Simulation summary

At the DFT-r2SCAN level, Al2MgPt (space group Fm-3m) shows an energy of formation of -0.50 eV per atom.

At the r²SCAN with independent particles and HSE06's gap, at 589 nm level, AlSnSbO6 (space group P312) (gap: HSE06, wavelength: 589, thickness: 500) shows a refractive index at 589 nm, if that lies below the direct gap of 1.94 and a birefringence at 589 nm, if that lies below the direct gap of 0.052.

At the DFT-r2SCAN level, Na2PPt (space group R3m) shows a phonon-limited resistivity at 300 K along the best direction of 20.79 μΩ cm, a ratio of the highest to the lowest resistivity by direction of 62.40, a phonon-limited resistivity at 77 K by Ziman's formula in r2SCAN of 5.77 μΩ cm, a rise of the phonon-limited resistivity with temperature at 300 K in r2SCAN of 0.357 % per K, a Drude lifetime of the electrons at 300 K in r2SCAN of 6.6 fs and a plasma energy in r2SCAN of 4.88 eV.

At the DFT-r2SCAN level, A15 Nb3Te shows a volume of 18.3 Å³ per atom.

According to DFT-r2SCAN, Al2Ca3Ge4O14 (space group P321) has a static permittivity of 18.3.

According to DFT-r2SCAN, Sr2MgZn3 (space group P-6m2) has a volume of 27.1 Å³ per atom.

At the DFT-r2SCAN level, w-BN shows a density of 3.49 g/cm³, an energy above competing phases of 78 meV/atom and a cohesive energy of 6.79 eV/atom. When it is measured, the density is 3.48 g/cm³ (wurtzite, 300 K). When BN (phase not stated) is measured, the cohesive energy is 306.13 kcal/mol (single crystal, 0 K).

At the DFT-HSE06 level, Cd2InS4Y (space group P-3m1) shows a net moment of 0.00 μB per atom.